DFT results

gaseous VCl3(OtBu), name: (tert-butoxo)trichlorovanadium by ωB97M-V//ωB97X-D3(BJ) → V 3d share of the extra electron's orbital in the relaxed anion 72 %, Cl 3p share of the extra electron's orbital in the relaxed anion 17 %, O 2p share of the extra electron's orbital in the relaxed anion 7 %, share of the extra electron's orbital in the relaxed anion that lies outside the free atoms' occupied shells 4 %, root-mean-square radius of the extra electron's orbital in the relaxed anion 1.4 Å